Simulation summary

La2YH6F3 (space group R-3m) / PBEsol / compression modulus 63 GPa
Sb4AsPS4 (space group Cm) / PET-OMAD-S (machine-learned potential) / compression modulus 34 GPa
AlIn2Ga9N12 (space group P31m) / PET-OMat-S+D3(BJ) (machine-learned potential) / compression modulus 168 GPa
Sn3Ge3N8 (space group P-6) / MACE-MPA-0 (machine-learned potential) / compression modulus 121 GPa
ScHf4N5 (space group I4/m) / MACE-MPA-0 (machine-learned potential) / compression modulus 271 GPa
Cd2Zn3S3Se2 (space group R3m) / Stillinger-Weber (force field) / compression modulus 73 GPa
Zr4TiN5 (space group R-3m) / MACE-MPA-0 (machine-learned potential) / compression modulus 254 GPa
Cd4S3O (space group P-43m) / SevenNet-l3i5 (machine-learned potential) / compression modulus 60 GPa
GeHfSiN4 (space group Pm) / PET-OMAD-S (machine-learned potential) / compression modulus 184 GPa
LaPdRuSn2 (space group I-4m2) / PET-MAD-S 1.6 (machine-learned potential) / compression modulus 86 GPa
Ga4Sb3As (space group P-43m) / MACE-MPA-0 (machine-learned potential) / compression modulus 50 GPa
bcc columbium / PBEsol / compression modulus 182 GPa [measured: bulk modulus = 170.2 GPa (bcc)]